Simulation summary

1. AgYCaTe3 [P2_1/m, no. 11]: r²SCAN + SOC spin splitting ΔEVB 0.00 meV, valence-band spin-splitting strength αv 0.00 eV Å, conduction-band spin splitting 0.00 meV, coefficient α of the linear-in-k spin splitting in the conduction band 0.00 eV Å
2. Sr2LuBiO6 [P21/c]: r²SCAN + SOC spin splitting ΔEVB 0.00 meV, valence-band spin-splitting strength αv 0.00 eV Å, conduction-band spin splitting 0.00 meV, coefficient α of the linear-in-k spin splitting in the conduction band 0.00 eV Å